Simulation summary

crystal	case	method	remark	result
SiH2N(CH3)2* fragmentation step giving N(CH3)2* + SiH2* on an Mo(321) slab	-	harmonic transition-state theory on optB88-vdW//rev-vdW-DF2	the same calculation in rev-vdW-DF2 missed its lab check on barriers	200 °C forward rate constant, log10(k/s⁻¹) 10.1; 300 °C forward rate constant, log10(k/s⁻¹) 10.8; 400 °C forward rate constant, log10(k/s⁻¹) 11.2; log10 of the reverse rate constant in s⁻¹ at 300 °C, per site at unit coverages 2.8
reaction TiHCpCl2* + H* → TiCpCl2* + H2* on Al-terminated Al3Ti(110)	-	harmonic transition-state theory on rev-vdW-DF2	this method missed its lab check on barriers; no saddle, and the path may rise further	log₁₀(k1/s⁻¹), forward step, per site with θ = 1 for each adsorbed reactant, T = 200 °C 4.5; log₁₀(k1/s⁻¹), forward step, per site with θ = 1 for each adsorbed reactant, T = 300 °C 5.9; log₁₀(k1/s⁻¹), forward step, per site with θ = 1 for each adsorbed reactant, T = 400 °C 6.9; log10 of the reverse rate constant in s⁻¹ at 300 °C, per site at unit coverages 5.5
the reaction SiBrI* → SiBr* + I* on Si-terminated hexagonal MoSi2(10-11)	-	harmonic transition-state theory on optB88-vdW//rev-vdW-DF2	the same calculation in rev-vdW-DF2 missed its lab check on barriers; the surface itself rearranges; the saddle has no imaginary mode on a rigid slab; the barrier may be too low, as DFT didn't follow the whole path	200 °C forward rate constant, log10(k/s⁻¹) 8.8; 300 °C forward rate constant, log10(k/s⁻¹) 9.5; 400 °C forward rate constant, log10(k/s⁻¹) 10.0; log10 of the reverse rate constant in s⁻¹ at 300 °C, per site at unit coverages 5.3
the reaction Ir(C2H4)2* → Ir(C2H4)* + C2H4* on Al/Ir-terminated IrAl(110)	-	harmonic transition-state theory on RPBE//rev-vdW-DF2	-	200 °C forward rate constant, log10(k/s⁻¹) 4.6; 300 °C forward rate constant, log10(k/s⁻¹) 6.1; 400 °C forward rate constant, log10(k/s⁻¹) 7.1; log10 of the reverse rate constant in s⁻¹ at 300 °C, per site at unit coverages 3.2
reaction Rh(MeCp)* → Rh(cyclo[C(CH2)CHCHCHCH])* + H* on Rh(111)	-	harmonic transition-state theory on rev-vdW-DF2	this method missed its lab check on barriers	200 °C forward rate constant, log10(k/s⁻¹) 4.9; 300 °C forward rate constant, log10(k/s⁻¹) 6.2; 400 °C forward rate constant, log10(k/s⁻¹) 7.1; log10 of the reverse rate constant in s⁻¹ at 300 °C, per site at unit coverages 4.2
bond-breaking step that turns adsorbed AlH(CH3)2Cl into adsorbed Al(CH3)2Cl plus hydrogen adatom on Al/Ni-terminated NiAl(110)	-	harmonic transition-state theory on r2SCAN+rVV10//rev-vdW-DF2	the same calculation in rev-vdW-DF2 missed its lab check on barriers; the saddle is mainly another motion than the bond's breaking	200 °C forward rate constant, log10(k/s⁻¹) 12.3; 300 °C forward rate constant, log10(k/s⁻¹) 12.3; 400 °C forward rate constant, log10(k/s⁻¹) 12.4; log10 of the reverse rate constant in s⁻¹ at 300 °C, per site at unit coverages 4.8
surface reaction Rh(CH2CHCH2)(CO)2* → Rh(CH2CHCH)(CO)2* + H* on the Si-terminated MnP-type RhSi(011) surface (axes b < a < c)	-	harmonic transition-state theory on rev-vdW-DF2	this method missed its lab check on barriers; a lower path, on which other bonds change too, may exist	200 °C forward rate constant, log10(k/s⁻¹) 1.0; 300 °C forward rate constant, log10(k/s⁻¹) 3.3; 400 °C forward rate constant, log10(k/s⁻¹) 4.9; log10 of the reverse rate constant in s⁻¹ at 300 °C, per site at unit coverages 2.1; log10 of the fraction of gas-phase collisions with the surface that lead to reaction at 300 °C 0.0
reaction CH3C* + O* → CH2C* + OH* on the Ir(111) surface	-	harmonic transition-state theory on RPBE//rev-vdW-DF2	-	log₁₀(k1/s⁻¹), forward step, per site with θ = 1 for each adsorbed reactant, T = 200 °C -5.2; log₁₀(k1/s⁻¹), forward step, per site with θ = 1 for each adsorbed reactant, T = 300 °C -2.0; log₁₀(k1/s⁻¹), forward step, per site with θ = 1 for each adsorbed reactant, T = 400 °C 0.1; log10 of the reverse rate constant in s⁻¹ at 300 °C, per site at unit coverages 3.2
TiCl4(ads) + AlCl2(ads) → AlCl3(ads) + TiCl3(ads) on Al-terminated γ-TiAl(110)	-	harmonic transition-state theory on r2SCAN+rVV10//rev-vdW-DF2	the same calculation in rev-vdW-DF2 missed its lab check on barriers; the slab's lower magnetic state isn't used	log₁₀(k1/s⁻¹), forward step, per site with θ = 1 for each adsorbed reactant, T = 200 °C 8.3; log₁₀(k1/s⁻¹), forward step, per site with θ = 1 for each adsorbed reactant, T = 300 °C 9.0; log₁₀(k1/s⁻¹), forward step, per site with θ = 1 for each adsorbed reactant, T = 400 °C 9.5
reaction CH3C(CH)CHC(CH3)CH2O* + O* → CH3C(C)CHC(CH3)CH2O* + OH* on the Ru(10-11) surface	-	harmonic transition-state theory on RPBE//rev-vdW-DF2	-	log₁₀(k1/s⁻¹), forward step, per site with θ = 1 for each adsorbed reactant, T = 200 °C 1.3; log₁₀(k1/s⁻¹), forward step, per site with θ = 1 for each adsorbed reactant, T = 300 °C 3.5; log₁₀(k1/s⁻¹), forward step, per site with θ = 1 for each adsorbed reactant, T = 400 °C 5.0; log10 of the reverse rate constant in s⁻¹ at 300 °C, per site at unit coverages 4.6
cleavage of adsorbed SiH2OCH(CH2N(CH3)2)(CH3) into surface-bound 1-dimethylamino-2-propoxide and SiH2 on the silicon-terminated (111) face of NiSi2	dmap: 1-dimethylamino-2-propoxide	harmonic transition-state theory on r2SCAN+rVV10//rev-vdW-DF2	the same calculation in rev-vdW-DF2 missed its lab check on barriers	200 °C forward rate constant, log10(k/s⁻¹) 4.8; 300 °C forward rate constant, log10(k/s⁻¹) 6.4; 400 °C forward rate constant, log10(k/s⁻¹) 7.5; log10 of the reverse rate constant in s⁻¹ at 300 °C, per site at unit coverages 5.3
the reaction Al(C2H5)Cl* → Al(C2H5)* + Cl* on Al/Sc-terminated Al3Sc(111)	-	harmonic transition-state theory on RPBE//rev-vdW-DF2	-	200 °C forward rate constant, log10(k/s⁻¹) 11.1; 300 °C forward rate constant, log10(k/s⁻¹) 11.4; 400 °C forward rate constant, log10(k/s⁻¹) 11.6; log10 of the reverse rate constant in s⁻¹ at 300 °C, per site at unit coverages 11.8
the reaction N2H4* → 2 NH2* on N-terminated ε-TaN(10-11)	-	harmonic transition-state theory on rev-vdW-DF2	this method missed its lab check on barriers	200 °C forward rate constant, log10(k/s⁻¹) 11.1; 300 °C forward rate constant, log10(k/s⁻¹) 11.5; 400 °C forward rate constant, log10(k/s⁻¹) 11.8; log10 of the reverse rate constant in s⁻¹ at 300 °C, per site at unit coverages -22.3; log10 of the fraction of gas-phase collisions with the surface that lead to reaction at 300 °C 0.0
elementary step *SiH2OC(CH3)(CHC(CH3)(O)) → *acac + *SiH2 over IrSi(011) (Si-terminated, cell with b < a < c)	acac: acetylacetonate	harmonic transition-state theory on r2SCAN+rVV10//rev-vdW-DF2	the same calculation in rev-vdW-DF2 missed its lab check on barriers; the saddle is mainly another motion than the bond's breaking	200 °C forward rate constant, log10(k/s⁻¹) 0.7; 300 °C forward rate constant, log10(k/s⁻¹) 3.1; 400 °C forward rate constant, log10(k/s⁻¹) 4.8; log10 of the reverse rate constant in s⁻¹ at 300 °C, per site at unit coverages 7.4
bond-breaking step that turns adsorbed AlH3Cl into adsorbed AlH2Cl plus hydrogen adatom on Al/Co-terminated CoAl(110)	-	harmonic transition-state theory on optB88-vdW//rev-vdW-DF2	the same calculation in rev-vdW-DF2 missed its lab check on barriers; the barrier may be too low, as DFT didn't follow the whole path	200 °C forward rate constant, log10(k/s⁻¹) 13.0; 300 °C forward rate constant, log10(k/s⁻¹) 13.0; 400 °C forward rate constant, log10(k/s⁻¹) 13.0; log10 of the reverse rate constant in s⁻¹ at 300 °C, per site at unit coverages 5.6
SiHF(ads) → SiF(ads) + H(ads) on Si-terminated NbSi2(10-12)	-	harmonic transition-state theory on r2SCAN+rVV10//rev-vdW-DF2	the same calculation in rev-vdW-DF2 missed its lab check on barriers; the surface itself rearranges	200 °C forward rate constant, log10(k/s⁻¹) 12.7; 300 °C forward rate constant, log10(k/s⁻¹) 12.8; 400 °C forward rate constant, log10(k/s⁻¹) 12.9